Calculated properties

Compound & Symmetry & System & Method & Remark & Result \\
\hline
MoC (molybdenum monocarbide) & P-6m2, #187 & solute Ge atoms, chemical potentials bounded by the elemental phases or spontaneous vacancy formation, competing compounds not considered & r²SCAN & not checked against measurements & equilibrium activation energy for diffusion by the interstitial mechanism, relative to its most stable site (Mo-rich limit) 5.32 eV; equilibrium activation energy for diffusion by the interstitial mechanism, relative to its most stable site (C-rich limit) 4.89 eV \\
Nb4N3 & I4/mmm, #139 & solute Ag atoms, chemical potentials bounded by the elemental phases or spontaneous vacancy formation, competing compounds not considered & optB86b-vdW on r2SCAN geometries & not checked against measurements & equilibrium activation energy for diffusion by the interstitial mechanism, relative to its most stable site (Nb-rich limit) 5.50 eV; equilibrium activation energy for diffusion by the interstitial mechanism, relative to its most stable site (N-rich limit) 7.51 eV \\
TaN & P-62m & dissolved Ga, rich limits set by the pure elements or spontaneous vacancies, ignoring other compounds & optB86b-vdW on r2SCAN geometries & not checked against measurements; may not be converged with the cell's size; this route is in doubt & equilibrium activation energy for diffusion by the interstitial mechanism, relative to its most stable site (Ta-rich limit) 7.51 eV; equilibrium activation energy for diffusion by the interstitial mechanism, relative to its most stable site (N-rich limit) 10.19 eV \\
WN (tungsten mononitride) & Pm-3m, #221 & solute Pt atoms, chemical potentials bounded by the elemental phases or spontaneous vacancy formation, competing compounds not considered & r²SCAN & not checked against measurements & equilibrium activation energy for diffusion by the interstitial mechanism, relative to its most stable site (W-rich limit) 4.73 eV; equilibrium activation energy for diffusion by the interstitial mechanism, relative to its most stable site (N-rich limit) 5.68 eV \\
ZrB2 & P6/mmm & dissolved Ge, rich limits set by the pure elements or spontaneous vacancies, ignoring other compounds & RPBE on r2SCAN geometries & not checked against measurements; may not be converged with the cell's size; this route is in doubt & equilibrium activation energy for diffusion by the interstitial mechanism, relative to its most stable site (Zr-rich limit) 11.28 eV; equilibrium activation energy for diffusion by the interstitial mechanism, relative to its most stable site (B-rich limit) 10.06 eV \\
RuSi & Pm-3m & dissolved Au, rich limits set by the pure elements or spontaneous vacancies, ignoring other compounds & r²SCAN & not checked against measurements; this route is in doubt & equilibrium activation energy for diffusion by the interstitial mechanism, relative to its most stable site (Ru-rich limit) 7.36 eV; equilibrium activation energy for diffusion by the interstitial mechanism, relative to its most stable site (Si-rich limit) 7.09 eV \\
Zr & P63/mmc & dissolved Ir & r²SCAN & this method missed its lab check; this route is in doubt & equilibrium interstitial diffusion activation energy Q, measured from its lowest-energy site 1.07 eV \\
Ta (tantalum metal) & Im-3m, #229 & solute Ir atoms & PBEsol on r2SCAN geometries & the same calculation in r2SCAN missed its lab check & equilibrium interstitial diffusion activation energy Q, measured from its lowest-energy site 4.91 eV \\